Computed values

When Ba on the K site in KTO (KTaO3) in C2/c (on 1 of 8 sublattice sites) is calculated with HSE06 hybrid DFT, the substitution energy is -1.1 eV. We ran DFT (PBEsol) on a (100) slab of GaZrSe in P4/nmm (thickness t = 9.1 Å) and found that its electron work function is 4.3 eV. We ran HSE06+D3 on a sheet of PtHf3Se8 in C2/m (2 monolayers) and found that its ionisation energy is 5.8 eV. We ran DFT (PBEsol) on In on the Ta site in 211 MAX phase AlTa2C (on 1 of 16 sublattice sites) and found that its DOS within ~0.4 eV of E_F is 0.300 states/eV per atom. When a (110) slab of ordered Cd0.5Hg0.5S in I-42d (thickness t = 8.3 Å) is calculated with r2SCAN meta-GGA, the electron affinity is 4.5 eV. We ran HISS on a (11-20) slab of Cd2KRbAs2 in P-3m1 (thickness t = 4.5 Å) and found that its ionisation energy is 3.4 eV. We ran EV93 on Cu5In in Cmmm and found that its DOS within ~0.2 eV of E_F is 0.315 states/eV per atom. We ran TASK on Bi on the Cd site (next to 1 S and 3 Se) in ordered CdS0.25Se0.75 in Pmm2 (on 1 of 16 sublattice sites) and found that its computed largest energy gap near the Fermi level is 2.152 eV and its computed HOMO-LUMO gap is 0.000 eV. When a neutral vacancy on the Zr sublattice (12-fold site) in Bi2GaZr6 in P-62m (27-atom host supercell) is calculated with DFT-LDA, the DOS within ~0.4 eV of E_F is 0.792 states/eV per atom. We ran r2SCAN meta-GGA on a neutral O vacancy (site 6 of 6) in MgCdZn4O6 in Pm (24-atom cell, from the pure elements) and found that its formation energy E_f is 3.5 eV. We ran r2SCAN meta-GGA on the (100) surface of Ni5Zn2As in I4/mmm (3.6 Å film) and found that its mean NN distance is 2.378 angstrom, its film thickness t from the outermost nuclear positions is 2.213 angstrom and its min. internuclear distance is 2.345 angstrom. We ran r2SCAN meta-GGA on a (100) film of Ni2PdCoFe2 (around 11 Å in thickness, indices relative to the ordered structure's axes, outermost Ni exchanged for Au) and found that its electron work function is 4.5 eV.